DFT results

When the (100) face of GaZnAg₃Mg (P2₁/m) (14.8 Å film) is calculated with r2SCAN+SOC, the work function is 4.11 eV.
We ran DFT-LDA on the (100) face of Cr₅V₄ (I4/mmm) (8.6 Å film) and found that its work function is 3.84 eV.
When the (112̄0) face of HfScN (P3m1) (6.4 Å film) is calculated with HSE06 hybrid DFT, the work function is 3.21 eV.
We ran DFT (PBEsol) on the (101̄0) face of Mn₃Hf₂Ge (P6₃/mmc) (12.8 Å film) and found that its work function is 4.14 eV.
We ran r2SCAN meta-GGA on the (100) face of AuPd (Pmma) (4.7 Å film) and found that its work function is 5.37 eV.
When the (010) surface of Y3GaSe2 (Immm) (11.5 Å film) is calculated with HSE06 hybrid DFT, the work function is 3.41 eV.
When the (101̄0) face of Al₃ZnSc₃Si₂ (P6̄2m) (17.4 Å film) is calculated with DFT (PBEsol), the work function is 3.43 eV.
When a (100)-cut slab of MnScSi (about 8 Å thick (on the ordered crystal's own axes), with Cr for the outermost Mn) is calculated with DFT (PBEsol), the work function is 3.86 eV.
We ran HSE03 on the (010) face of Sn₂CuLa₈ (P1̄) (6.4 Å film) and found that its work function is 3.20 eV.
We ran v2-sregTM on a (001)-cut slab of CuNb₂ (about 9 Å thick) and found that its work function is 3.77 eV.
When the (110) face of NiPt₂Cs₂Se₄ (Fmmm) (8.5 Å film) is calculated with HLE16, the work function is 4.87 eV.
When the (100) face of PdV₅ (C2/m) (13.3 Å film) is calculated with r2SCAN meta-GGA, the work function is 3.98 eV.
When the (010) face of Ir₂Ba₂BGe₂ (C2/m) (8.6 Å film) is calculated with r2SCAN meta-GGA, the work function is 3.52 eV.
We ran r2SCAN meta-GGA on the (100) face of NbTa₂ (I4/mmm) (11.5 Å film) and found that its work function is 3.66 eV.
When the (100) face of NiIr₂ (Immm) (12.1 Å film) is calculated with EV93, the work function is 4.33 eV.
When the (110) surface of YTi2Co3 (P4/mmm) (6.3 Å film) is calculated with r2SCAN+rVV10, the work function is 3.83 eV.